Computed values

MnNbTe4 (P2/m) was studied in r2SCAN+rVV10, where its minimum manganese–tellurium bond distance d_min equals 2.71 Å and its minimum niobium–tellurium bond distance d_min equals 2.80 Å. Within r2SCAN+rVV10, SrRuP (P4/nmm, no. 129) is found to have a colour parameter L* of 70, an a* of 0.00, a CIE b* of 13 and a colour coordinate C* (CIELAB) of 13. Rb3B6O10Cl (R3m, no. 160) was studied in r2SCAN, where its r2SCAN Eg w/o SOC equals 6.04 eV. Within r2SCAN+U, Sr3LaCo2Ta2O12 (P1) is found to have an atomic volume of 13 Å³ per atom.